2H-TaTe2 (P63/mmc)
functional: r²SCAN+rVV10
K0: 34 GPa

MnC2H3PO6·2H2O (P2_1/c)
functional: r²SCAN+U+rVV10
K0: 43 GPa

Ba4SiTeSe (I212121)
functional: r²SCAN+rVV10
K0: 30 GPa

Sc2Th2O7 (Fd-3m)
functional: r²SCAN
K0: 189 GPa

manganese tungsten silicide (Mn2WSi) (Fm-3m)
functional: r²SCAN
K0: 300 GPa

Mn2Al (I4/mmm)
functional: r²SCAN
K0: 87 GPa

magnesium indium tin telluride (Mg4In4SnTe12) (C2)
functional: r²SCAN+rVV10
K0: 26 GPa

Tl2CS3 (C2/c)
functional: r²SCAN+rVV10
K0: 20 GPa

V3Si (P42/n)
functional: PBEsol
K0: 195 GPa
experimental value: V3Si (Pm-3n): bulk modulus 176.37 GPa (298 K, adiabatic)

thallium titanium fluoride (Tl2TiF6) (R-3m)
functional: r²SCAN
K0: 26 GPa

Zr5In12Sn3 intermetallic (I4/m)
functional: LDA
K0: 96 GPa

Ti2RuAu2 intermetallic (I4/mmm)
functional: r²SCAN
K0: 185 GPa